First-principles data

HSE06@PBE predicts that CdHgZn2S4 in Cm (-2% biaxial strain in the (100) plane) has a calculated energy gap of 1.84 eV. PBE0@PBE gives MgZnO2 in Pmn21 a calculated energy gap of 4.17 eV. Measurements on Mg0.5Zn0.5O (alloy) find a band gap of 4.5 eV (film, metastable solid solution).